At the DFT (PBEsol) level, CdSO4 (C2/c, monoclinic) shows a median energy of the optical transitions of 10.43 eV.

According to TASK, Bi2TeO6 (Aea2, orthorhombic) has a median energy of the optical transitions of 8.457 eV.

According to HSE06+BSE, BeCd3TeS3 (Amm2, orthorhombic) has a median energy of the optical transitions of 5.154 eV.

According to DFT (PBEsol), Ca2Si3O8 (C2/m, monoclinic) (+1% biaxial strain parallel to (001), zero out-of-plane strain) has a median energy of the optical transitions of 11.59 eV, an energy relative to the unstrained cell of 1.873 meV/atom and a mean in-plane stress, positive in tension of 3.327 GPa.

At the r2SCAN meta-GGA level, Ni2In-type SrF2 (P63/mmc) (at 12 GPa) shows a median energy of the optical transitions of 15.14 eV.

At the TASK level, MgHg2S3 (Cm, monoclinic) (Cm ordered phase) shows a median energy of the optical transitions of 5.764 eV.

At the DFT (PBEsol) level, LaAlTiO5 (C2/c) shows a median energy of the optical transitions of 7.928 eV.

According to DFT (PBEsol), NaAlS2 (R3m) (on the lattice of AgAlS2) has a median energy of the optical transitions of 6.542 eV.

At the DFT (PBEsol) level, Na2Se5 (C2/m) (+1.5% shear strain between [001] and [010]) shows a median energy of the optical transitions of 1.976 eV, an energy relative to the unstrained cell of 0.086 meV/atom and a shear stress of 0.077 GPa.

According to r2SCAN meta-GGA, SnGe3Se3Te (Amm2, orthorhombic) (+2% biaxial strain parallel to (100), zero out-of-plane strain) has a median energy of the optical transitions of 1.978 eV, an energy relative to the unstrained cell of 5.625 meV/atom and a mean in-plane stress, positive in tension of 1.842 GPa.

At the DFT (PBEsol) level, YGaN2 (P-3m1, trigonal) shows a median energy of the optical transitions of 4.221 eV.

At the r2SCAN meta-GGA level, ZnS (P6_3/mmc, hexagonal) shows a median energy of the optical transitions of 6.505 eV.

According to DFT (PBEsol), Sc4P2SbAsO16 (Immm, orthorhombic) (-1.2% axial strain in the [010] direction) has a median energy of the optical transitions of 8.325 eV, an energy relative to the unstrained cell of 1.841 meV/atom and a uniaxial stress, positive in tension of -4.317 GPa.

According to r2SCAN meta-GGA, ilmenite-type CaSnO3 has a median energy of the optical transitions of 9.596 eV.

At the mTASK level, CsPbI3 (Cmcm, orthorhombic) (+1.6% biaxial strain parallel to (001)) shows a median energy of the optical transitions of 6.321 eV.

At the r2SCAN meta-GGA level, YAlO2S (P4mm) shows a median energy of the optical transitions of 8.405 eV.

According to DFT (PBEsol), SrBi2HfO6 (R3) has a median energy of the optical transitions of 5.902 eV.

At the DFT (PBEsol) level, YSc3O6 (R-3, rhombohedral) shows a median energy of the optical transitions of 7.838 eV.

At the DFT (PBEsol) level, ZnAl2O4 (I4_1/amd, tetragonal) (using the ZnV2O4 cell parameters) shows a median energy of the optical transitions of 10.79 eV.

At the r2SCAN meta-GGA level, Pb2ZnF6 (I4/mmm, tetragonal) (using the Ba2ZnF6 cell parameters) shows a median energy of the optical transitions of 8.275 eV.

According to DFT (PBEsol), Cs2AlH4F (P4/mmm, tetragonal) has a median energy of the optical transitions of 8.247 eV.

According to Hartree-Fock, Na4Y2ScInS8 (C2/m, monoclinic) has a median energy of the optical transitions of 13.80 eV.

At the r²SCAN+rVV10 level, InAl4BP6 (Cm, monoclinic) shows a median energy of the optical transitions of 5.090 eV.

According to rev-vdW-DF2, Sb4S2Se3Te (Pm, monoclinic) (using the In4S2Se3Te cell parameters) has a median energy of the optical transitions of 2.036 eV.